Computed values

## orthorhombic boron nitride (BN) [Fmm2], +4.5% shear deformation between [001] and [100]
r2SCAN+rVV10 results
⟨dNN⟩: 1.427 Å
minimum first-shell coordination distance d_min of N: 1.427 Å
maximum first-shell bond length around nitrogen: 1.461 Å

## AgCr4NiS8 [F-43m], on the lattice of AgCr4NiSe8
DFT (PBEsol) results
remark: doubtful
⟨dNN⟩: 2.408 Å
avg. NN distance at the S site (4 neighbors): 2.452 Å

## tetragonal Hf₂ZrVN₄ [P4mm], with the lattice vectors of Hf₂ZrTiN₄
DFT (PBEsol) results
⟨dNN⟩: 2.160 Å
avg. NN distance at the V site (6 neighbors): 2.214 Å

## trigonal Cd₂ZnTe₃ [P3m1], under biaxial strain of +1% in the (0001) plane, other dimensions fixed
hybrid DFT (HSE06) results
⟨dNN⟩: 2.767 Å
minimum first-shell coordination distance d_min of Zn: 2.672 Å
maximum first-shell bond length around zinc: 2.761 Å

## ZnIn2TiO6 [R3], -4.5% uniaxial strain along [0001], other dimensions held
DFT (r2SCAN) results
⟨dNN⟩: 1.966 Å
minimum first-shell coordination distance d_min of Zn: 1.980 Å
maximum first-shell bond length around zinc: 1.980 Å

## monoclinic Y₆Ge₃Se₂S [C2/m], under biaxial strain of +1.5% in the (001) plane, other dimensions fixed
DFT (r2SCAN) results
⟨dNN⟩: 2.906 Å
minimum first-shell coordination distance d_min of S: 2.959 Å
maximum first-shell bond length around sulfur: 2.963 Å

## rhombohedral Cd₃Zn₂Te₅ [R3m], +3% axial strain along [112̄0] at fixed cross-section
hybrid DFT (HSE06) results
⟨dNN⟩: 2.759 Å
minimum first-shell coordination distance d_min of Te: 2.676 Å
maximum first-shell bond length around tellurium: 2.853 Å

## tetragonal Hf₄CO₃ [P4/mmm], with the lattice vectors of Hf₄CN₃
DFT (r2SCAN) results
⟨dNN⟩: 2.254 Å
avg. NN distance at the O site (6 neighbors): 2.281 Å

## cubic ZrCu₃S₄ [P4̄3m], with the lattice vectors of TiCu₃S₄
DFT (r2SCAN) results
⟨dNN⟩: 2.375 Å
avg. NN distance at the Zr site (4 neighbors): 2.399 Å

## AlB2-type zirconium boride, +6.75% shear deformation between [112̄0] and [11̄00]
DFT (r2SCAN) results
⟨dNN⟩: 2.015 Å
minimum first-shell coordination distance d_min of B: 1.765 Å
maximum first-shell bond length around boron: 1.900 Å

## RbLiZnS2 [C2/c], +4.5% biaxial strain in the (100) plane, other dimensions held
DFT (r2SCAN) results
⟨dNN⟩: 2.655 Å
minimum first-shell coordination distance d_min of Zn: 2.406 Å
maximum first-shell bond length around zinc: 2.416 Å

## damiaoite (PtIn₂)
DFT (r2SCAN) results
⟨dNN⟩: 2.775 Å
average distance d_avg from In to the 4 nearest atoms: 2.775 Å